compound & symmetry & system & method & remark & result \\
\hline
CoVO$_{4}$ & No. 65 & -0.5% equibiaxial strain in (010) & GGA-PBEsol & - & longest distance from V to its first shell of neighbours 1.877 Å; strain normal to the (010) plane 0.213 % \\
Y$_{2}$GaVO$_{7}$ & No. 8 & -0.75% uniaxial deformation along [010] & GGA-PBEsol & - & longest distance from V to its first shell of neighbours 1.742 Å; mean transverse strain 0.278 % \\
Li3VO4 & Pmn21 & -0.8% uniaxial strain along [010] & GGA-PBE & - & longest distance from V to its first shell of neighbours 1.732 Å; mean transverse strain 0.235 % \\
Ba$_{2}$FeVO$_{6}$ & No. 25 & -2.4% uniaxial deformation along [100] & GGA-PBEsol & - & longest distance from V to its first shell of neighbours 1.907 Å; mean transverse strain 1.067 % \\
Ti$_{2}$NbVO$_{8}$ & No. 12 & P = 1.5 GPa & GGA-PBE & - & longest distance from V to its first shell of neighbours 2.002 Å; change in volume -0.712 % \\
NbVWS$_{8}$ & No. 8 & P = 1 GPa & r²SCAN+D3(BJ) & - & longest distance from V to its first shell of neighbours 2.398 Å; change in volume -4.155 % \\
VMo$_{2}$NbO$_{8}$ & No. 47 & - & r²SCAN & doubtful & longest distance from V to its first shell of neighbours 1.974 Å \\
ZnV$_{2}$O$_{6}$ & No. 12 & +0.8% equibiaxial strain in (100) & GGA-PBE & doubtful: this method may have relaxed the cell to another structure than the given one & longest distance from V to its first shell of neighbours 2.049 Å; strain normal to the (100) plane -0.488 % \\
Ta3VO10 & Pm & +0.8% biaxial strain in the (001) plane & r²SCAN & - & longest distance from V to its first shell of neighbours 1.749 Å; strain normal to the (001) plane -0.691 % \\
TaVO$_{5}$ & No. 11 & +1.2% equibiaxial strain in (001) & GGA-PBEsol & - & longest distance from V to its first shell of neighbours 1.975 Å; strain normal to the (001) plane -0.984 % \\
VOCl & No. 59 & +1.5% equibiaxial strain in (001) & r²SCAN+D3(BJ) & - & longest distance from V to its first shell of neighbours 2.376 Å; strain normal to the (001) plane -1.524 % \\
ScZrTaV & No. 25 & +1.5% equibiaxial strain in (001) & GGA-PBEsol & - & longest distance from V to its first shell of neighbours 3.410 Å; strain normal to the (001) plane -1.482 % \\
VWN$_{2}$ & No. 44 & +2.4% uniaxial deformation along [001] & GGA-PBE & - & longest distance from V to its first shell of neighbours 2.147 Å; mean transverse strain -0.441 % \\
VTi$_{3}$Si$_{4}$ & No. 47 & +0.5% equibiaxial strain in (001) & GGA-PBEsol & - & longest distance from V to its first shell of neighbours 2.795 Å; strain normal to the (001) plane -0.458 % \\
MoVSn2Se8 & P2/m & at 4 GPa & rev-vdW-DF2 & - & longest distance from V to its first shell of neighbours 2.497 Å; change in volume -7.438 % \\
WTiV2O8 & C2/m & +4.5% uniaxial strain along [100] & GGA-PBE & - & longest distance from V to its first shell of neighbours 2.042 Å; mean transverse strain -1.654 % \\